Calculated properties

We ran r2SCAN+rVV10 on magnesium diazide (Mg(N3)2) in C2/m and found that its formation energy is 0.04 eV/atom.
We ran DFT (r2SCAN) on barium zinc tungstate (Ba2ZnWO6) in Fm-3m and found that its electronic permittivity is 4.57, its lowest optical vibration at Γ is 120 cm⁻¹, its highest vibration at Γ, with the longitudinal shift is 813 cm⁻¹ and its mean frequency of the polar vibrations is 161 cm⁻¹.
We ran r2SCAN+U on La2FeVO6 in P21/c and found that its largest atomic moment is 3.95 μB, its magnetisation is 0.29 T and its lead of parallel spins over the best other order is -59 meV per magnetic atom.
When Ac2CoGaO6 in Fm-3m is calculated with r2SCAN+U, the net magnetic moment is 0.00 μB/atom.
We ran DFT (r2SCAN) on inverse perovskite Sc3InN and found that its resistivity at 300 K of a square wire 8 nm wide in r2SCAN is 49.3 μΩ cm.
When Zr2Cu in I4/mcm is calculated with isotropic Eliashberg theory in r2SCAN, the superconducting temperature by isotropic Eliashberg theory in r2SCAN is 13.1 K. When Zr2Cu (I4/mmm) is measured, the superconducting temperature is 1 K.
We ran DFT (r2SCAN) on Mg2GaTaO6 in R3 and found that its hole mass in the heaviest direction is 5.33 mₑ, its holes' distance to the next band at their edge is 0.17 eV, its electrons' least distance to the next band, among the states near their edge is 0.88 eV, its holes' least distance to the next band, among the states near their edge is 0.00 eV, its distance from the electrons' edge to the other spin's is 0.00 eV and its distance from the holes' edge to the other spin's is 0.00 eV.
When Nb6AlTe in Pm-3 is calculated with anisotropic Eliashberg theory in r2SCAN, the superconducting temperature by anisotropic Eliashberg theory in r2SCAN is 23.7 K.